DFT results

r2SCAN+rVV10 predicts that triclinic Bi₇FeSb₂₄S₄₈ in P1, No. 1 has a formation energy per atom of -0.32 eV atom⁻¹.
r2SCAN+rVV10 predicts that trigonal Na₂AgSc₃Se₆ in P3̄1m, No. 162 has a formation energy per atom of -1.64 eV atom⁻¹.
DFT (r2SCAN) predicts that monoclinic ErTa₃O₉ in P2₁/m, No. 11 has a formation energy per atom of -3.32 eV atom⁻¹.
DFT (r2SCAN) gives orthorhombic KV₄O₁₀ in Cmcm, No. 63 a formation energy per atom of -2.55 eV atom⁻¹.
DFT (r2SCAN) gives tetragonal KAg₄Te₃ in P4/mmm, No. 123 a formation energy per atom of -0.34 eV atom⁻¹.
r2SCAN+rVV10 gives tetragonal Na₂CdSnSe₄ in I4̄2m, No. 121 a formation energy per atom of -0.83 eV atom⁻¹.
r2SCAN+D4 gives triclinic Ag₄Ta₇SbF₄₈ in P1, No. 1 a formation energy per atom of -2.97 eV atom⁻¹.
DFT (r2SCAN) predicts that trigonal Zr₃₆B in P3̄m1, No. 164 (without spin polarization) has a formation energy per atom of -0.01 eV atom⁻¹.
DFT (r2SCAN) gives trigonal Y₂Ga₇ in P3̄m1, No. 164 a formation energy per atom of -0.49 eV atom⁻¹.
DFT (r2SCAN) predicts that TiNiSi-type TiPtGe (without spin polarization) has a formation energy per atom of -0.84 eV atom⁻¹.
hybrid DFT (HSE06) gives orthorhombic Cd₂ZnTe₂Se in Cmc2₁, No. 36 a formation energy per atom of -0.65 eV atom⁻¹.
r2SCAN+rVV10 gives trigonal tellurium a formation energy per atom of 0.00 eV atom⁻¹. In experiments on Te (amorphous), the formation enthalpy is 2.7 kcal/mol (298 K, amorphous precipitate).
DFT (r2SCAN) gives hexagonal LiZnSb in P63mc a formation energy per atom of -0.45 eV atom⁻¹.
hybrid DFT (HSE06) predicts that hexagonal Sb₂Si₃O₉ in P6₃/m, No. 176 has a formation energy per atom of -2.33 eV atom⁻¹.
DFT (r2SCAN) gives Na2Pt3In in R-3m a formation energy per atom of -0.49 eV atom⁻¹.
DFT (r2SCAN) gives monoclinic Ca₃ReO₆ in P2₁/c, No. 14 a formation energy per atom of -2.75 eV atom⁻¹.
r2SCANh gives tetragonal Ag₁₆Zn₈TiSi₇Se₃₂ in I4̄, No. 82 a formation energy per atom of -0.55 eV atom⁻¹.
DFT (r2SCAN) gives Hf3Ir2In3 in P-62m a formation energy per atom of -0.70 eV atom⁻¹.
DFT (r2SCAN) gives monoclinic AuSbTe in C2/c, No. 15 a formation energy per atom of -0.14 eV atom⁻¹.
DFT (PBEsol) predicts that tetragonal TaPd in P4/nmm, No. 129 has a formation energy per atom of -0.38 eV atom⁻¹.
DFT (r2SCAN) predicts that ZrMnPd6 in P4/mmm has a formation energy per atom of -0.62 eV atom⁻¹.
r2SCAN+rVV10 gives KSn3As3 in Pnma a formation energy per atom of -0.32 eV atom⁻¹.
r2SCAN+rVV10 gives orthorhombic CaSbF₅ in Cmcm, No. 63 a formation energy per atom of -3.27 eV atom⁻¹.
r2SCAN+rVV10 predicts that OsSb16Si16Te47 in P1 has a formation energy per atom of -0.10 eV atom⁻¹.